[AFQMC] KSTl (#156): cohesive energy of the solid = 2.896 eV/atom
[AFQMC] FH6NSi (#160): cohesive energy of the solid = 3.311 eV/atom
[AFQMC] O2Sr (#71): cohesive energy of the solid = 4.480 eV/atom
[AFQMC] Al2BGaP4 (#6): cohesive energy of the solid = 4.272 eV/atom
[AFQMC] RbHS (P21/m): cohesive energy of the solid = 2.992 eV/atom
[AFQMC] C3GaNSi3 (#6): cohesive energy of the solid = 6.033 eV/atom
[AFQMC] Al2As3B2N (#5): cohesive energy of the solid = 4.393 eV/atom
[AFQMC] CsI3 (#166): cohesive energy of the solid = 2.155 eV/atom
[AFQMC] Li3H3N2 (Pm): cohesive energy of the solid = 3.259 eV/atom
[AFQMC] AlH6LiRb2 (#164): cohesive energy of the solid = 2.453 eV/atom
[AFQMC] AsP6Sb (#146): cohesive energy of the solid = 3.200 eV/atom
[AFQMC] BeS (#164): cohesive energy of the solid = 4.418 eV/atom; vs experiment: BeS (F-43m): cohesive energy 824 kJ/mol (heats of formation)
[AFQMC] Zn4OTeS2 (P-42m): cohesive energy of the solid = 2.982 eV/atom
[AFQMC] RbGeP (R3m): cohesive energy of the solid = 3.099 eV/atom
[AFQMC] cubic CaO3Si perovskite: cohesive energy of the solid = 6.092 eV/atom
[AFQMC] dolomite C2CaMgO6 (#148): cohesive energy of the solid = 5.840 eV/atom